Computed values

[DFT-HSE06] rhombohedral double perovskite Ba₂BiTaO₆, substitutional vanadium on the Bi site, sublattice concentration 1/4: calculated gap between filled and empty levels = 2.126 eV, net spin moment of the cell = 2 μB, largest spin moment on one atom = 1.735 μB
[DFT-HSE06] In₃AlSb₄(100) (No. 12), 14.0 Å thick: calculated band gap = 0.00 eV
[r2SCAN+rVV10] rock salt lead sulfide, substitutional Ir on the Pb site (Ir(Pb)), 25% Ir doping: lattice constant a = 5.821 Å, mean distance from the doped site to its 6 nearest neighbours = 2.780 Å, change in volume per atom = -10.31 %
[DFT-r2SCAN] Co₂PtNi (No. 123): lattice constant a = 3.594 Å, lattice constant c = 3.729 Å
[r2SCAN+rVV10] PdNb2S2Se4 (C2/m): density of states within about 0.4 eV of the Fermi level = 0.172 states/eV per atom
[DFT-HSE06] SrRh₂Sn₂(100) (No. 129), 4.5 Å thick (remark: doubtful: it includes the strain energy of another functional's geometry): surface energy = 0.97 J/m²
[r2SCAN+SOC] CaNiGa4 (Pmma): density of states within about 0.4 eV of the Fermi level = 0.288 states/eV per atom
[DFT-r2SCAN] NaRhSe₂(112̄0) (No. 166), 7.6 Å thick: electron affinity = 4.14 eV
[r2SCAN+rVV10] Fe₂TlSnO₆ (No. 146), substitutional Co on the Fe site (Co(Fe)) (site 2 of 2), sublattice concentration 1/8 (remark: doubtful: it includes the strain energy of another functional's geometry): substitution energy = 0.49 eV
[DFT (LDA)] Zn₃SSe₂ (No. 9), substitutional I on the S site (I(S)), sublattice concentration 1/6 (remark: doubtful: it includes the strain energy of another functional's geometry): substitution energy = 2.36 eV
[DFT-r2SCAN] ZrIrAl₂ (No. 63): density of states within about 0.4 eV of the Fermi level = 0.473 states/eV per atom
[DFT-r2SCAN] Ti₃S (No. 63), substitutional Cl on the S site (Cl(S)), sublattice concentration 1/6: lattice constant a = 3.338 Å, lattice constant b = 9.338 Å, lattice constant c = 7.715 Å, mean distance from the doped site to its 9 nearest neighbours = 2.565 Å, change in volume per atom = 0.182 %
[r2SCAN+rVV10] Sc₂FePt (No. 123): formation energy = -0.64 eV per atom
[DFT-r2SCAN] ScRu2As2 (Fmmm): density of states within about 0.4 eV of the Fermi level = 0.411 states/eV per atom
[SevenNet-l3i5 (machine-learned potential)] Ta₅Cu(110) (No. 12), 12.8 Å thick: surface energy = 2.33 J/m²
[HISS] L11 PtCu (No. 166), substitutional Ge on the Pt site (Ge(Pt)), sublattice concentration 1/16: density of states within about 0.4 eV of the Fermi level = 0.335 states/eV per atom
[HISS] SrRhAs(001) (No. 198), 9.7 Å thick: density of states within about 0.2 eV of the Fermi level = 0.243 states/eV per atom
[DFT-PBEsol] Au₄SnGeSb₂ (No. 74): formation energy = -0.04 eV per atom
[DFT-r2SCAN] NbMo₂Se₆, isolated sheet: ionization potential = 5.62 eV
[N12] ZnAlAsS(112̄0) (No. 160), 7.8 Å thick: electron affinity = 3.31 eV
[DFT-HSE06] Nb₅W (No. 65): density of states within about 0.4 eV of the Fermi level = 1.029 states/eV per atom
[DFT-r2SCAN] Pd₂Au₅Ag (No. 55), substitutional Cu on the Ag site (Cu(Ag)), sublattice concentration 1/4: density of states within about 0.4 eV of the Fermi level = 0.321 states/eV per atom
[r2SCAN+SOC] Ta₃Nb₅P₈ (No. 8), neutral vacant P site (Va(P)) (site 4 of 8), 32-site supercell, all Δμ = 0 relative to the elemental phases (remark: doubtful: it includes the strain energy of another functional's geometry): formation energy = 4.44 eV
[DFT-PBEsol] MgAu₂ZnAl(112̄0) (No. 156), 4.4 Å thick: density of states within about 0.2 eV of the Fermi level = 0.439 states/eV per atom